{"formula": "Gd2Cu2S5", "sg": "P42/m", "xc": "HSE06", "density of electronic states g(E) within roughly 0.4 eV on either side of the Fermi level [states/eV per atom]": 0.112, "spin polarisation near the Fermi level [%]": 28.46, "largest on-site spin moment [Bohr magnetons]": 7.008}